harmonic transition-state theory on RPBE//rev-vdW-DF2 predicts that CH₃CH(CH₃)OH* → CH₃CH(CH₂)OH* + H* on Ru(0001) at a MeCp precoverage of 1.9 nm⁻² (1.59 nm² cell) (remark: any barrier to entering the layer is left out; may be too fast, as any rise to the separated fragments isn't counted) has a log10(reaction probability per collision from the gas) at 300 °C, site blocking by the layer ignored of -15.9.